Simulation summary

- amorphous InGaZnO4 of low density (5.24 g/cm³), Zn atom (bonded to 5 O; 3.25 Å from the defect) at an O vacancy holding two H (charge +2; as one H on metal and a hydroxyl; the missing O was bonded to 2 Ga and 2 Zn; nearest metals Ga at 1.8 Å, Ga at 1.9 Å, Zn at 2.6 Å, Zn at 3.4 Å and Zn at 3.6 Å): r2SCAN meta-GGA (remark: such values missed their lab check; a learned potential made the glass; includes a lasting rearrangement of the glass) ⁶⁷Zn NMR quadrupolar coupling parameter C_Q 8.8 MHz, asymmetry η$_Q$ of the quadrupole coupling tensor 0.42